Simulation summary

Zr10Ir3Pt3 [P-62m] by r²SCAN => enthalpy of formation -0.86 eV atom⁻¹
CuAlSiO4 [I-4], no spin by r²SCAN => enthalpy of formation -2.46 eV atom⁻¹
YHf4N6 [Cmcm] by r²SCAN => enthalpy of formation -1.97 eV atom⁻¹
Sr3Pd2Sb3 [Cmcm] by r²SCAN => enthalpy of formation -1.03 eV atom⁻¹
CaMg2Au [Cmcm] by r²SCAN => enthalpy of formation -0.53 eV atom⁻¹
PbZrO4 [I41/a] by r2SCAN+rVV10 => enthalpy of formation -2.38 eV atom⁻¹
Cd4TeSe3 [Pmm2] by HSE => enthalpy of formation -0.71 eV atom⁻¹
MgSiSbP [I212121] by r²SCAN => enthalpy of formation -0.27 eV atom⁻¹
Fe3Pt2 [I4/mmm] by r²SCAN => enthalpy of formation -0.26 eV atom⁻¹
LiNbO3-type zinc metastannate by r2SCAN+rVV10 => enthalpy of formation -1.82 eV atom⁻¹
Ta5Ga2Sn [Fmmm] by r²SCAN => enthalpy of formation -0.24 eV atom⁻¹
Sc2ThN3 [P-3m1] by r²SCAN => enthalpy of formation -1.88 eV atom⁻¹
Nb18VGa11 [C2] by GGA-PBEsol => enthalpy of formation -0.32 eV atom⁻¹
Ta2Nb3C4P [R-3m], no spin by r²SCAN => enthalpy of formation -0.63 eV atom⁻¹
Mg2Cd2TeSe3 [C2] by r2SCAN+rVV10 => enthalpy of formation -1.00 eV atom⁻¹
TmMoO4 [P2/c], no spin by r²SCAN => enthalpy of formation -2.92 eV atom⁻¹